Computed values

amorphous indium zinc oxide with an atomic In:Zn ratio of 5:1, In atom (neighbours O at 2.12, 2.15, 2.19, 2.20, 2.22 and 2.26 Å; nearest metal Zn at 2.89 Å), defect-free, melt-quenched sample 7 by r²SCAN ΔSCF (remark: not checked against measurements; a learned potential made the glass) => In 3d binding energy relative to the average for indium in the defect-free film -0.31 eV